{"formula": "carbon dioxide phase I", "xc": "HSE06+D3", "calculated Eg^dir [eV]": 8.563, "single-crystal elastic constant C44 [GPa]": 4.09}
{"formula": "LaCu3O4 (lanthanum copper oxide)", "sg": "Pm-3n, No. 223", "case": "at 8 GPa", "xc": "r2SCAN", "V/N [Å³ per atom]": 11.3}
{"formula": "Mg2SnHgSe4 (magnesium tin mercury selenide)", "sg": "C2/m, No. 12", "xc": "TPSS", "calculated band gap [eV]": 0.00}
{"formula": "Ta2Cr3Cu intermetallic", "sg": "R-3m, No. 166", "xc": "LDA", "electronic density of states near the Fermi level (within about 0.2 eV) [states/eV per atom]": 0.968}
{"formula": "zinc telluride", "sg": "P63/mmc, No. 194", "xc": "PBEsol", "electronic density of states near the Fermi level (within about 0.2 eV) [states/eV per atom]": 0.288, "mean Fermi speed [10⁵ m/s]": 5.646, "relative energy E_rel vs. the P63mc (form 1) polymorph [meV atom⁻¹]": 255.5}
{"formula": "Zr2TaS5Te", "sg": "Cm, No. 8", "case": "+1% biaxial strain in the (001) plane", "xc": "r2SCAN", "electronic density of states near the Fermi level (within about 0.2 eV) [states/eV per atom]": 0.385}
{"formula": "Fe3Ni5 intermetallic", "sg": "R-3m, No. 166", "case": "+1.6% biaxial strain in the (0001) plane, other dimensions held", "xc": "r2SCAN", "electronic density of states near the Fermi level (within about 0.2 eV) [states/eV per atom]": 0.893, "spin polarisation of the electronic states near the Fermi level [%]": -68.71, "largest local magnetic moment (spin contribution) [μ_B]": 2.972, "total energy per atom referenced to zero strain [meV atom⁻¹]": 8.026, "average in-plane normal stress (+ tensile, − compressive) [GPa]": 6.940}
{"formula": "Cs3Ag2I (cesium silver iodide)", "sg": "P4/mmm, No. 123", "xc": "r2SCAN", "bulk modulus K [GPa]": 10}
{"formula": "Fe7Al2 intermetallic", "sg": "P-3m1, No. 164", "xc": "r2SCAN", "remark": "doubtful: it includes the strain energy of another functional's geometry", "enthalpy of formation [eV atom⁻¹]": -0.13}
{"formula": "titanium monosilicide", "sg": "Cmmm, No. 65", "case": "+0.5% uniaxial strain along [001]", "xc": "PBEsol", "lowest optical-branch frequency at the BZ center (negative for an imaginary mode) [cm-1]": 149.8}
{"formula": "MnFe2Zn", "sg": "P4/mmm", "xc": "optB86b-vdW", "electronic density of states near the Fermi level (within about 0.4 eV) [states/eV per atom]": 1.392, "spin polarisation of the electronic states near the Fermi level [%]": -16.67, "largest local magnetic moment (spin contribution) [μ_B]": 2.218}
{"formula": "MoIr intermetallic", "sg": "Pnma, No. 62", "xc": "TPSS", "remark": "doubtful: it includes the strain energy of another functional's geometry", "energy difference ΔE with respect to the Pmma phase [meV atom⁻¹]": 37.43}
{"formula": "Ti3MoCo2Cu2", "sg": "P4mm", "xc": "r2SCAN", "electronic density of states near the Fermi level (within about 0.2 eV) [states/eV per atom]": 0.524, "polycrystalline shear modulus in the Voigt-Reuss-Hill approximation [GPa]": 72.81, "aggregate Young's modulus Y (VRH) [GPa]": 192.5, "single-crystal elastic constant C11 [GPa]": 301.8, "single-crystal elastic constant C12 [GPa]": 103.4, "single-crystal elastic constant C13 [GPa]": 145.7}
{"formula": "Cd4SeTeS2", "sg": "Amm2, No. 38", "case": "+1.6% biaxial strain in the (100) plane", "xc": "Stillinger-Weber (force field)", "V/N [Å³ per atom]": 28.2}
{"formula": "In3AlN2As2", "sg": "Cm, No. 8", "xc": "r2SCAN", "enthalpy of formation [eV atom⁻¹]": -0.31}
{"formula": "Ag4CuNiSn2 intermetallic", "sg": "Pm, No. 6", "xc": "PET-OMat-S (machine-learned potential)", "lowest optical-branch frequency at the BZ center (negative for an imaginary mode) [cm-1]": 38.77}